Computed values

Calculations on the band of the umbrella of CH3 bonded to N (mixed with the antisymmetric deformation of CH3 bonded to Si; 2 modes per cell) at the reacting site before the step O-H* + O-SiMe2(NMe2)* → (O)2SiMe2* + HNMe2 (earlier: SiMe2(NMe2)2 binds at O-H and loses NMe2 as HNMe2) on amorphous SiO2 with 4.1 OH per nm² (1.5 nm² cell) with r2SCAN+rVV10 (remark: not checked against measurements; one small patch, and a learned potential made the glass) yield an integrated IR absorption intensity per cell, polarised along the surface normal of 0.4 km/mol.
Calculations on the band of the Ge-H stretch of GeH bonded to three Si (one mode per cell) at the reacting site after the step AsH3(g) → AsH2* + H* (at neighbouring atoms of two dimers in one row (bare Si and bare Ge)) on clean, 2×1-reconstructed (001) face of silicon (computational cell 2.4 nm² in area) with rev-vdW-DF2 (remark: not checked against measurements; the product may have lower forms) yield an integrated IR absorption intensity per cell, polarised along the surface normal of 16 km/mol.
With rev-vdW-DF2, we obtain for the band of the C-H stretch of CH3 bonded to N (the highest in wavenumber of 4 such; one mode per cell) at the reacting site after the step N-H* + Hf(NEtMe)4 → N-Hf(NEtMe)3* + HNEtMe on β-Si3N4(0001) with 6.0 NH2 and 6.0 NH per nm² (1.5 nm² cell) (remark: not checked against measurements; the product may have lower forms) an integrated IR absorption intensity per cell, polarised along the surface normal of 2.0 km/mol.